Calculations on Nb2O5 (P-1) (at 8 GPa) with DD-RSH-CAM yield a calculated band gap of 4.3 eV. When Nb2O5 (amorphous) at ambient pressure is measured, the band gap is 3.4 eV.
Calculations on Ni2Si2TiW (P21/m, monoclinic) (at 2.5 gigapascals) with r2SCAN meta-GGA yield a cell volume per atom of 13 Å³/atom.
Calculations on Al2Ru (I4/mmm, tetragonal) (+0.5% [001] uniaxial strain) with revTPSS yield a cell volume per atom of 14 Å³/atom.
With GAM, we obtain for FeGa (Pm-3m, cubic) (remark: doubtful: it relaxed to a cell whose proportions differ from the given one's by over 8%) a calculated band gap of 0.0 eV.
With GGA-PBEsol, we obtain for CdCu2S2Se2Sn (C2, monoclinic) a formation enthalpy of -0.4 eV atom⁻¹.
Calculations on Co2CuO4Pt (P2/c, monoclinic) with TM yield an electronic DOS in a window of about ±0.4 eV centered on the Fermi energy of 0.313 states/eV per atom.
Calculations on S5Te3TiV3 (P3m1, trigonal) with HSE06+D3(BJ) yield a largest on-site spin moment of 1.357 Bohr magnetons.
With DFT-LDA, we obtain for NNbOZn (P4/nmm, tetragonal) a cell volume per atom of 10 Å³/atom.